DFT results

| compound | symmetry | system | theory | remark | result |
|---|---|---|---|---|---|
| CaF2·6H2O | C2 | - | an optimally tuned hybrid | - | calculated bandgap energy 10.6 eV |
| BaFe₂AsTe₂ | Cmcm | - | r²SCAN+rVV10 | - | mean atomic volume 28 Å3/atom |
| AgMgO2 | P42/mmc | - | a test of r²SCAN's magnetic order (no splitting calculated) | - | average altermagnetic splitting ⟨ΔE⟩ from HSE06 0.000 eV |
| TaS₈ | P1 | - | r²SCAN+rVV10 | - | crystallographic density Dx 3.21 g/cm3; signed distance to the hull of all other phases (positive above) 72 meV/atom; cohesive energy per atom 4.02 eV atom⁻¹ |
| Nb₃CN₂ | P3̄m1 | - | PBE | - | ΔHf -0.8 eV atom⁻¹ |
| Ba2TmPaO6 | Fm-3m | - | r2SCAN | 4f moments left out | net magnetic moment μ 0.0 Bohr magnetons per atom |
| Fe3PdC | Pm-3m | - | r2SCAN | - | calculated bandgap energy 0.0 eV |
| CaGeN₂ | Pna2₁ | - | r2SCAN | - | ΔHf -0.8 eV atom⁻¹ |
| NaLuO2 | I41/amd | - | r²SCAN+rVV10 | - | mean atomic volume 13 Å3/atom |
| Bi₂ZnO₆ | P4₂/mnm | - | r2SCAN | - | ΔHf -1.1 eV atom⁻¹ |
| MgMnVTe₃ | P6̄m2 | - | r²SCAN+rVV10 | - | ΔHf -0.7 eV atom⁻¹ |
| HfFeRu₄Ge₂ | I4₁/amd | double counting: fixed, kelvin: 600 | PBEsol+DMFT at 600 K with a fixed double counting | - | smaller of the magnetic-ion shares of the valence and conduction band edge states in DMFT, taken as 0 when no gap exists or a wide band sets it 0.0 % |